DFT results

tetragonal LiB2H7 (P4_122), (102) surface plane / DFT (r2SCAN) / E_vac − E_VBM: 7.51 eV
orthorhombic BaMn2Te2S (Pmmn), (011) surface plane / r2SCAN+rVV10 / E_vac − E_VBM: 4.87 eV
orthorhombic Rb3AsTeS3 (Pnma), (011) surface plane / DFT (r2SCAN) / E_vac − E_VBM: 4.64 eV
cubic ordered Cs0.5Li0.5Sn (Fd-3m), (100) surface plane / DFT (r2SCAN) / E_vac − E_VBM: 2.40 eV
orthorhombic Cs2AuBi (Cmme), (001) surface plane / DFT (r2SCAN) / E_vac − E_VBM: 2.45 eV
tetragonal Cs9MgAs8Cl7 (P-42m), (001) surface plane / r2SCAN+rVV10 / E_vac − E_VBM: 3.69 eV
tetragonal ZrO2, (101) surface plane / DFT (r2SCAN) / E_vac − E_VBM: 7.26 eV
monoclinic BeV2O6 (C2), (20-1) surface plane / DFT (r2SCAN) / E_vac − E_VBM: 9.05 eV